4H-SiC [P63mc], Mg on Si's site next to Mg on Si's site, 4H polytype, charge 0, spin 2, on the hexagonal site of Si and the quasi-cubic site of Si, about C1 symmetry, nucleus: C with 2 Si at 1.81 to 1.82 Å and 2 Mg at 2.06 to 2.09 Å, with the most spin; r²SCAN on HSE06 geometries (remark: a state with opposed spins is lower; the ground state is unsure; in a test radical the isotropic part was over 25% off the all-electron value); isotropic ¹³C hyperfine coupling constant: 24.1 MHz; anisotropic ¹³C HFC A_aniso (A∥ = A_iso + 2A_aniso): 12.2 MHz